Within revTPSS, magnesium silicon arsenide (space group R-3m) is found to have a density of states within about 0.4 eV of the Fermi level of 0.381 states/eV per atom. Sc substituting for Ta in TiTaC (space group Imma) (25% Sc) was studied in r2SCAN, where its density of states within about 0.4 eV of the Fermi level equals 0.528 states/eV per atom. MoVS3Se (space group P3m1) was studied in PBE+D3(BJ), where its density of states within about 0.4 eV of the Fermi level equals 0.325 states/eV per atom, its spin polarisation near the Fermi level equals -25.25 % and its largest spin moment on one atom equals 0.678 μB. Neutral indium on the aluminum site (In_Al) (site 2 of 2) in InGaAl2Se6 (space group R3) (40 atoms per supercell) was studied in RPBE+D3 (remark: doubtful), where its density of states within about 0.4 eV of the Fermi level equals 0.023 states/eV per atom. Within GFN1-xTB (tight binding), a neutral carbon vacancy (V_C) (next to 4 Si) in SnSi4C3Ge2 (space group Cm) (30 atoms per supercell) is found to have a density of states within about 0.4 eV of the Fermi level of 0.208 states/eV per atom. Within LDA, Bi substituting for Sn (site 2 of 2) in PbSn2O3 (space group P21/m) (1 in 8) is found to have a density of states within about 0.4 eV of the Fermi level of 0.090 states/eV per atom. TaC (space group F-43m) was studied in PBEsol, where its density of states within about 0.4 eV of the Fermi level equals 0.369 states/eV per atom, its shear modulus (Hill average) equals 79.61 GPa, its Young's modulus (Hill average) equals 214.9 GPa, its elastic constant C11 equals 337.4 GPa, its elastic constant C12 equals 188.6 GPa and its elastic constant C44 equals 83.29 GPa. Experimentally, TaC (B1, Fm-3m) has a shear modulus of 220 GPa (300 K). Experimentally, TaC (Fm-3m) has a Young's modulus of 560 GPa. Within r2SCAN, substitutional silicon (Si_Sb) in gray antimony (Sb) (1 of 32 replaced) is found to have a density of states within about 0.4 eV of the Fermi level of 0.177 states/eV per atom. TiWSn4 (space group Fdd2) was studied in PBEsol+SOC, where its density of states within about 0.4 eV of the Fermi level equals 0.572 states/eV per atom. A substitutional carbon impurity at the boron site (C_B) in Pd3B (space group Pnma) (25% C-doped) was studied in BLYP, where its density of states within about 0.4 eV of the Fermi level equals 0.396 states/eV per atom. Within r2SCAN, a substitutional boron impurity at the carbon site (B_C) in Si7C (space group P-1) (1 of 4 replaced) is found to have a density of states within about 0.4 eV of the Fermi level of 0.097 states/eV per atom. A substitutional gold impurity at the nickel site (Au_Ni) in half-Heusler NiZnSb (1 of 8 replaced) was studied in PBEsol, where its density of states within about 0.4 eV of the Fermi level equals 0.339 states/eV per atom. Within PBE, a substitutional cadmium impurity at the aluminum site (Cd_Al) in In2AlAsSb2 (space group P3m1) (1 of 4 replaced) is found to have a density of states within about 0.4 eV of the Fermi level of 0.163 states/eV per atom. Mn substituting for Cr in TiCrN2 (space group P4/mmm) (1 in 8) was studied in PBEsol, where its density of states within about 0.4 eV of the Fermi level equals 0.487 states/eV per atom, its spin polarisation near the Fermi level equals 16.40 %, its net spin moment of the cell equals 19.24 μB and its largest spin moment on one atom equals 2.747 μB. CuNiSe2 (space group P3m1) was studied in PBEsol, where its density of states within about 0.4 eV of the Fermi level equals 0.558 states/eV per atom. Within PBE, a substitutional chlorine impurity at the tellurium site (Cl_Te) in InPbTe2 (space group R-3m) (7.14% Cl-doped) is found to have a density of states within about 0.4 eV of the Fermi level of 0.426 states/eV per atom.